We ran r2SCAN meta-GGA on KNa2AlO3 (Pnma) and found that its electron density-of-states effective mass is 0.43 m0, its effective DOS N_c (T = 300 K) is 7.1e+18 cm⁻³, its CB1–CB2 separation is 1.62 eV, its hole effective mass m_p* is 5.8 m0, its m*_DOS,h is 13 m0 and its N_V (300 K) is 1.1e+21 cm⁻³.
We ran r2SCAN meta-GGA on Sr2EuP2O8 (R-3m) and found that its electron density-of-states effective mass is 0.30 m0, its effective DOS N_c (T = 300 K) is 4.1e+18 cm⁻³, its E(next same-spin CB) − E(lowest CB) is 0.65 eV, its energy offset to the CBM of the other spin channel is 0.29 eV, its m*_DOS,h is 36 m0 and its N_V (300 K) is 5.3e+21 cm⁻³.
When C18H12ClCu2N4O2 (Ama2) is calculated with r²SCAN+rVV10, the electron density-of-states effective mass is 18 m0, the effective DOS N_c (T = 300 K) is 1.9e+21 cm⁻³, the E(next same-spin CB) − E(lowest CB) is 0.00 eV, the energy offset to the CBM of the other spin channel is 0.40 eV, the hole effective mass m_p* is 12 m0 and the m*_DOS,h is 5.0 m0.
We ran r2SCAN meta-GGA on SnZrGe2O7 (C2) and found that its electron density-of-states effective mass is 5.3 m0, its effective DOS N_c (T = 300 K) is 3e+20 cm⁻³, its CB1–CB2 separation is 0.41 eV, its hole effective mass m_p* is 2.5 m0, its m*_DOS,h is 5.3 m0 and its N_V (300 K) is 3e+20 cm⁻³.
We ran r²SCAN+rVV10 on Ba3SiS5 (I4/mcm) and found that its electron density-of-states effective mass is 1.3 m0, its effective DOS N_c (T = 300 K) is 3.5e+19 cm⁻³, its CB1–CB2 separation is 0.36 eV, its hole effective mass m_p* is 0.75 m0, its m*_DOS,h is 0.82 m0 and its N_V (300 K) is 1.9e+19 cm⁻³.
When NpRb2S4 (I4/mmm) is calculated with r²SCAN+rVV10, the electron density-of-states effective mass is 16 m0, the effective DOS N_c (T = 300 K) is 1.6e+21 cm⁻³, the E(next same-spin CB) − E(lowest CB) is 0.00 eV, the hole effective mass m_p* is 1.2 m0, the m*_DOS,h is 1.7 m0 and the N_V (300 K) is 5.6e+19 cm⁻³.
When Zr2CoSrN4 (Cmcm) is calculated with r2SCAN meta-GGA, the electron density-of-states effective mass is 2.5 m0, the effective DOS N_c (T = 300 K) is 1e+20 cm⁻³, the E(next same-spin CB) − E(lowest CB) is 0.00 eV, the hole effective mass m_p* is 2.8 m0, the m*_DOS,h is 6.3 m0 and the N_V (300 K) is 3.9e+20 cm⁻³.
We ran r2SCAN meta-GGA on HgCoS4C4N4 (I-4) and found that its electron density-of-states effective mass is 5.9 m0, its effective DOS N_c (T = 300 K) is 3.6e+20 cm⁻³, its E(next same-spin CB) − E(lowest CB) is 0.12 eV, its energy offset to the CBM of the other spin channel is 0.42 eV, its hole effective mass m_p* is 5.0 m0 and its m*_DOS,h is 5.1 m0.
When NaMgTeI (P3m1) is calculated with r²SCAN+rVV10, the electron density-of-states effective mass is 0.22 m0, the effective DOS N_c (T = 300 K) is 2.6e+18 cm⁻³, the CB1–CB2 separation is 1.45 eV, the hole effective mass m_p* is 1.1 m0, the m*_DOS,h is 2.6 m0 and the N_V (300 K) is 1e+20 cm⁻³.
We ran r2SCAN meta-GGA on CaTaO2N (I4/mcm) and found that its electron density-of-states effective mass is 2.0 m0, its effective DOS N_c (T = 300 K) is 7.1e+19 cm⁻³, its CB1–CB2 separation is 0.33 eV, its hole effective mass m_p* is 0.42 m0, its m*_DOS,h is 1.2 m0 and its N_V (300 K) is 3.5e+19 cm⁻³.
When Mo2FeSe4 (P-1) is calculated with r2SCAN meta-GGA, the electron density-of-states effective mass is 0.88 m0, the effective DOS N_c (T = 300 K) is 2.1e+19 cm⁻³, the CB1–CB2 separation is 0.33 eV, the hole effective mass m_p* is 0.58 m0, the m*_DOS,h is 0.69 m0 and the N_V (300 K) is 1.4e+19 cm⁻³.
We ran r2SCAN meta-GGA on CsSbPoO6 (Imma) and found that its electron density-of-states effective mass is 0.31 m0, its effective DOS N_c (T = 300 K) is 4.4e+18 cm⁻³, its CB1–CB2 separation is 2.80 eV, its hole effective mass m_p* is 3.0 m0, its m*_DOS,h is 5.1 m0 and its N_V (300 K) is 2.9e+20 cm⁻³.
When cubic vacancy-ordered double perovskite SnRb2I6 is calculated with r²SCAN+rVV10, the electron density-of-states effective mass is 0.20 m0, the effective DOS N_c (T = 300 K) is 2.2e+18 cm⁻³, the CB1–CB2 separation is 3.96 eV, the hole effective mass m_p* is 1.1 m0, the m*_DOS,h is 4.4 m0 and the N_V (300 K) is 2.3e+20 cm⁻³.
When PdY2Te3 (Pnma) is calculated with r²SCAN+rVV10, the electron density-of-states effective mass is 0.96 m0, the effective DOS N_c (T = 300 K) is 2.4e+19 cm⁻³, the CB1–CB2 separation is 0.00 eV, the hole effective mass m_p* is 0.53 m0, the m*_DOS,h is 1.1 m0 and the N_V (300 K) is 3.1e+19 cm⁻³.
We ran r²SCAN+U on Ni6OF11 (Amm2) and found that its electron density-of-states effective mass is 4.2 m0, its effective DOS N_c (T = 300 K) is 2.1e+20 cm⁻³, its E(next same-spin CB) − E(lowest CB) is 2.69 eV, its energy offset to the CBM of the other spin channel is 3.27 eV, its hole effective mass m_p* is 2.2 m0 and its m*_DOS,h is 3.1 m0.
We ran r2SCAN meta-GGA on MnSiN2 (Pna2_1) and found that its electron density-of-states effective mass is 5.5 m0, its effective DOS N_c (T = 300 K) is 3.2e+20 cm⁻³, its E(next same-spin CB) − E(lowest CB) is 0.02 eV, its hole effective mass m_p* is 1.3 m0, its m*_DOS,h is 2.5 m0 and its N_V (300 K) is 1e+20 cm⁻³.
We ran r2SCAN meta-GGA on Rb3InO6H6 (R-3c) and found that its electron density-of-states effective mass is 0.47 m0, its effective DOS N_c (T = 300 K) is 8e+18 cm⁻³, its CB1–CB2 separation is 1.72 eV, its hole effective mass m_p* is 7.1 m0, its m*_DOS,h is 11 m0 and its N_V (300 K) is 9.5e+20 cm⁻³.
When Ba2EuCmO6 (Fm-3m) is calculated with r2SCAN meta-GGA, the electron density-of-states effective mass is 5.8 m0, the effective DOS N_c (T = 300 K) is 3.5e+20 cm⁻³, the E(next same-spin CB) − E(lowest CB) is 0.01 eV, the energy offset to the CBM of the other spin channel is 2.46 eV, the hole effective mass m_p* is 0.96 m0 and the m*_DOS,h is 4.1 m0.
When PdCaO3 (R-3) is calculated with r2SCAN meta-GGA, the electron density-of-states effective mass is 18 m0, the effective DOS N_c (T = 300 K) is 2e+21 cm⁻³, the CB1–CB2 separation is 0.08 eV, the hole effective mass m_p* is 4.8 m0, the m*_DOS,h is 13 m0 and the N_V (300 K) is 1.2e+21 cm⁻³.
We ran r²SCAN+U+rVV10 on (NH4)2FeF5·H2O (Pbcn) and found that its electron density-of-states effective mass is 37 m0, its effective DOS N_c (T = 300 K) is 5.6e+21 cm⁻³, its E(next same-spin CB) − E(lowest CB) is 0.00 eV, its hole effective mass m_p* is 17 m0, its m*_DOS,h is 17 m0 and its N_V (300 K) is 1.7e+21 cm⁻³.
We ran r2SCAN meta-GGA on Rb2Li2SiO4 (P-1) and found that its electron density-of-states effective mass is 0.47 m0, its effective DOS N_c (T = 300 K) is 8e+18 cm⁻³, its CB1–CB2 separation is 1.85 eV, its hole effective mass m_p* is 5.9 m0, its m*_DOS,h is 9.2 m0 and its N_V (300 K) is 7e+20 cm⁻³.
When Cs2Sr2BiP (P4mm) is calculated with r²SCAN+rVV10, the electron density-of-states effective mass is 0.23 m0, the effective DOS N_c (T = 300 K) is 2.7e+18 cm⁻³, the CB1–CB2 separation is 0.30 eV, the hole effective mass m_p* is 1.4 m0, the m*_DOS,h is 3.4 m0 and the N_V (300 K) is 1.6e+20 cm⁻³.
When CH6F6N3P (R-3m) is calculated with r²SCAN+rVV10, the electron density-of-states effective mass is 0.75 m0, the effective DOS N_c (T = 300 K) is 1.6e+19 cm⁻³, the CB1–CB2 separation is 0.19 eV, the hole effective mass m_p* is 23 m0, the m*_DOS,h is 25 m0 and the N_V (300 K) is 3.1e+21 cm⁻³.
When AgCSO3F3 (R-3) is calculated with r²SCAN+rVV10, the electron density-of-states effective mass is 1.8 m0, the effective DOS N_c (T = 300 K) is 5.8e+19 cm⁻³, the CB1–CB2 separation is 2.89 eV, the hole effective mass m_p* is 2.9 m0, the m*_DOS,h is 6.0 m0 and the N_V (300 K) is 3.7e+20 cm⁻³.